Cd3SSeTe in P3m1, neutral Te-on-Se antisite defect (Te(Se)) (site 2 of 2), 36-atom cell by PBE -> calculated energy of the lowest unoccupied state relative to the highest occupied state 0.099 eV
MoSTe in P3m1 by HSE06 -> calculated energy of the lowest unoccupied state relative to the highest occupied state 0.018 eV
chalcopyrite CuInSe2 in I-42d, Ti-on-In substitution (Ti(In)), 10% Ti by PBEsol (remark: doubtful: the moment doesn't fit the electron count, so bands are partly filled on this k-mesh) -> calculated energy of the lowest unoccupied state relative to the highest occupied state 0.000 eV
B4AlSb5 in Cm by WC -> calculated energy of the lowest unoccupied state relative to the highest occupied state 0.159 eV